Simulation summary

Within r2SCAN+rVV10, a H_i center in rhombohedral Sb2Te3 is found to have a r_min(H–Te), charge state q = +1 of 1.91 angstrom and a r_min(H–Sb), charge state q = -1 of 1.75 angstrom. Within DD-RSH-CAM, a H_O center in paratellurite (TeO2) is found to have a r_min(H–Te), charge state q = +1 of 1.69 angstrom, an off-center displacement of H (charge state +1) of 0.35 angstrom, a r_min(H–Te), charge state q = -1 of 1.71 angstrom and an off-center displacement of H (charge state -1) of 1.04 angstrom. A H_i center in monoclinic As2Te3 was studied in HSE06, where its r_min(H–Te), charge state q = +1 equals 1.69 angstrom and its r_min(H–As), charge state q = -1 equals 1.54 angstrom.